Calculated properties

tetragonal CdPb2SeTe2 in #119, in the CdHg2SeTe2 lattice by r2SCAN (remark: without LO-TO splitting) → highest Γ-point phonon frequency 196 1/cm
trigonal NaCuCdS2 in #156 by PBEsol → formation enthalpy -0.7 eV/atom
Sn2Nb2O7 in C2/m by GW (G0W0@r²SCAN) → calculated minimum direct energy gap 3.338 eV
Ba2CdSeO6 in Fm-3m by HSE06 (remark: doubtful) → orientationally averaged effective hole mass (harmonic average) 1.529 m_0
cubic La3CSb in #221 by r2SCAN → a 5.188 angstrom, calculated density 6.547 g/cm³, average nearest-neighbor distance ⟨d_NN⟩ 2.809 angstrom
cubic Mg6SnS8 in #225 by RS-DDH → calculated E_gap 2.8 eV
trigonal MgZn3O4 in #156 by r2SCAN → a 3.251 angstrom, length of lattice vector c 10.37 angstrom, calculated density 4.978 g/cm³, average nearest-neighbor distance ⟨d_NN⟩ 1.973 angstrom, minimum first-shell coordination distance d_min of Mg 1.962 angstrom, maximum first-shell bond length around magnesium 1.977 angstrom
tetragonal AgBiF4 in #123 by PBEsol → V/N 15 Å³/atom
B19 MoRh, strained +4.5% in shear between [100] and [001] by r2SCAN (remark: without LO-TO splitting) → highest Γ-point phonon frequency 237 1/cm
W3N in P6322 by TM → V/N 13 Å³/atom
monoclinic IrRh2Te3S6 in #12 by r2SCAN (remark: doubtful: the cell and its end members may not have kept one structure) → E_mix (ref. RhTeS2 and IrTeS2, both R-3m) -0.259 meV/atom
tetragonal Ba3PtO4 in #139 by evGW0@r²SCAN → calculated minimum direct energy gap 2.944 eV
trigonal KPtO6I in #149, under biaxial strain of +1.5% in the (11-20) plane by r2SCAN → perpendicular strain ε_⊥ along the (11-20) normal -0.942 %
rhombohedral LuGaSe2 in #166 by PET-OMat-S (machine-learned potential) → shear modulus (VRH average) 25.95 GPa, polycrystalline Young's modulus (Hill) 64.08 GPa, elastic constant C11 78.20 GPa, elastic constant C12 21.87 GPa, elastic constant C13 24.44 GPa, elastic constant C33 65.30 GPa
orthorhombic Ta2HfMoP4 in #25 by rMS-RPBEl → mean density of states in a window of roughly ±0.2 eV centred on E_F 0.224 states/eV per atom
trigonal B2NP in #156, under biaxial strain of +3% in the (11-20) plane by PBEsol → total energy per atom referenced to zero strain 26.54 meV/atom, average in-plane stress (σ_xx + σ_yy)/2 (tensile > 0) 15.20 GPa